DFT results

Within r2SCAN meta-GGA, NiZr glass (atomic ratio Ni:Zr = 51:49) (remark: a learned potential made the glass; the density missed its lab check) is found to have a mean coordination by solid-angle shells of 12.133 and a mean bond length by solid-angle shells of 2.857 Å.
amorphous Fe60B29C6Ta5 was studied in r2SCAN meta-GGA (remark: a learned potential made the glass; the density missed its lab check), where its mean coordination by solid-angle shells equals 11.470 and its mean bond length by solid-angle shells equals 2.40 Å.
amorphous Ni54Ta40P6 was studied in r2SCAN meta-GGA (remark: a learned potential made the glass; the density missed its lab check), where its mean coordination by solid-angle shells equals 12.073 and its mean bond length by solid-angle shells equals 2.673 Å.
Within r2SCAN meta-GGA, amorphous Fe55P20Hf17B8 (remark: a learned potential made the glass; the density missed its lab check) is found to have a mean coordination by solid-angle shells of 11.407 and a mean bond length by solid-angle shells of 2.606 Å.